Computed values

Q: What does HSE06 ΔSCF on r²SCAN+rVV10 geometries give for a surface Al atom (bonded to 3 N, and to Cl of the adsorbate; 0.1 Å below the adsorbate-free surface's top heavy atom) beside reacted SiH2Cl2 (split into ClH2Si (on Al and N) and Cl (on Al)) on bare (10-10) face of AlN (θ = 1.08 nm⁻²) (remark: its lab check passed, but had no case like this; its calibration, in a metal, may not carry over; other products may be lower)?
A: The core-level Al 2p3/2 binding energy (from the vacuum level of the adsorbate-free surface, calibrated to one measured line) is 77.90 eV.

Task: estimate the RPBE ΔSCF on r²SCAN+rVV10 geometries result for a surface Al atom (bonded to 6 Ni and 4 Al, and to N of the adsorbate; 0.1 Å above the adsorbate-free surface's top heavy atom) beside intact adsorbed NH2 on bare (110) face of NiAl (θ = 1.08 nm⁻²) (remark: its lab check passed, but had no case like this; its calibration, in a metal, may not carry over).
Answer: core-level Al 2p3/2 binding energy (from the Fermi level, calibrated to one measured line) 72.71 eV

Task: estimate the r²SCAN ΔSCF on r²SCAN+rVV10 geometries result for a surface Al atom (bonded to 8 Al, and to O of the adsorbate; 0.1 Å above the adsorbate-free surface's top heavy atom; one of 2 alike) beside reacted MoO2Cl2 (split into ClMo (on Al), 2 × O (on Al) and Cl (on Al)) on clean Al(111) (θ = 0.91 nm⁻²) (remark: its lab check passed, but had no case like this; other products may be lower).
Answer: core-level Al 2p3/2 binding energy (from the Fermi level, calibrated to one measured line) 73.20 eV, core-level Al 2p3/2 binding-energy shift (relative to the substrate's own line) 0.55 eV, initial-state part of the Al 2p3/2 shift (relative to the substrate's own line) 0.52 eV and final-state (screening) part of the Al 2p3/2 shift (relative to the substrate's own line) 0.03 eV

Q: What does RPBE ΔSCF on r²SCAN+rVV10 geometries give for an Al atom (in CH3AlCl; bonded to C and Cl, and to 3 Ru of the surface) of reacted AlMeCl2 (split into CH3AlCl (on Ru) and Cl (on Ru)) on clean Ru(0001) (θ = 0.99 nm⁻²) (remark: its lab check passed, but had no case like this; its calibration, in a metal, may not carry over; other products may be lower)?
A: The core-level Al 2p3/2 binding energy (from the Fermi level, calibrated to one measured line) is 72.48 eV.

Task: estimate the HSE06 ΔSCF on r²SCAN+rVV10 geometries result for a surface Al atom (bonded to 3 O, and to C of the adsorbate; 0.5 Å above the adsorbate-free surface's top heavy atom; one of 2 alike) beside reacted GaMe3 (split into CH3Ga (on O) and 2 × CH3 (on Al)) on pristine (0001) facet of α-phase Al2O3 (θ = 0.73 nm⁻²) (remark: its lab check passed, but had no case like this; its calibration, in a metal, may not carry over; other products may be lower).
Answer: core-level Al 2p3/2 binding energy (from the vacuum level of the adsorbate-free surface, calibrated to one measured line) 77.53 eV

Task: estimate the PBEsol ΔSCF on r²SCAN+rVV10 geometries result for a surface Al atom (bonded to 6 Ru and 3 Al, and to F of the adsorbate; level with the adsorbate-free surface's top heavy atom) beside reacted MoF6 (split into F5Mo (on Al and Ru) and F (on Al and Ru)) on bare RuAl(110) (coverage 1.00 per nm²) (remark: its lab check passed, but had no case like this; its calibration, in a metal, may not carry over; other products may be lower).
Answer: core-level Al 2p3/2 binding energy (from the Fermi level, calibrated to one measured line) 72.30 eV

Task: estimate the r²SCAN ΔSCF on r²SCAN+rVV10 geometries result for an Al atom (in C2H6AlO; bonded to O and C, and to 2 O of the surface) of the adsorbed product of the step O-AlEt2* + H2O → O-AlEt(OH)* + C2H6 (earlier: AlEt3 monomer binds at O-H and loses Et as C2H6) on α-cristobalite SiO2(101) slab with single (Q3) silanols at a coverage of 4.9 nm⁻² (θ = 0.61 nm⁻²) (remark: its lab check passed, but had no case like this; its calibration, in a metal, may not carry over; the product may have lower forms).
Answer: core-level Al 2p3/2 binding energy (from the vacuum level of the adsorbate-free surface, calibrated to one measured line) 79.53 eV

Task: estimate the r²SCAN ΔSCF on r²SCAN+rVV10 geometries result for an Al atom (bonded to 3 C, and to O of the surface) of intact adsorbed AlEt3 on bare monoclinic HfO2(-111) (coverage 0.76 per nm²) (remark: its lab check passed, but had no case like this; its calibration, in a metal, may not carry over).
Answer: core-level Al 2p3/2 binding energy (from the vacuum level of the adsorbate-free surface, calibrated to one measured line) 77.38 eV

Task: estimate the PBEsol ΔSCF on r²SCAN+rVV10 geometries result for an Al atom (in CH3Al; bonded to C, and to 3 Si and 3 Co of the surface) of reacted AlMe3 (split into CH3Al (on Co and Si) and 2 × CH3 (on Si)) on adsorbate-free CoSi2(111) cut to expose an intact Si-Co-Si sandwich layer (θ = 0.91 nm⁻²) (remark: its lab check passed, but had no case like this; its calibration, in a metal, may not carry over; other products may be lower).
Answer: core-level Al 2p3/2 binding energy (from the Fermi level, calibrated to one measured line) 72.66 eV

Task: estimate the r²SCAN ΔSCF on r²SCAN+rVV10 geometries result for an Al atom (bonded to 3 Cl, and to O of the surface) of intact adsorbed AlCl3 on Si(100)-(2×1) with one OH and one H coadsorbed on each dimer in a non-alternating arrangement along the row (θ = 0.85 nm⁻²) (remark: its lab check passed, but had no case like this; its calibration, in a metal, may not carry over).
Answer: core-level Al 2p3/2 binding energy (from the vacuum level of the adsorbate-free surface, calibrated to one measured line) 79.68 eV

Task: estimate the r²SCAN ΔSCF on r²SCAN+rVV10 geometries result for an Al atom (in C2H6Al; bonded to 2 C, and to 3 Rh of the surface) of reacted AlHMe2 (split into C2H6Al (on Rh) and H (on Rh)) on clean Rh(111) (θ = 1.01 nm⁻²) (remark: its lab check passed, but had no case like this; its calibration, in a metal, may not carry over; other products may be lower).
Answer: core-level Al 2p3/2 binding energy (from the Fermi level, calibrated to one measured line) 72.40 eV

Q: What does RPBE ΔSCF on r²SCAN+rVV10 geometries give for an Al atom (bonded to 3 F, and to Cu of the surface) of intact adsorbed AlF3 on bare Cu(111) (coverage 1.14 per nm²) (remark: its lab check passed, but had no case like this; its calibration, in a metal, may not carry over)?
A: The core-level Al 2p3/2 binding energy (from the Fermi level, calibrated to one measured line) is 73.46 eV.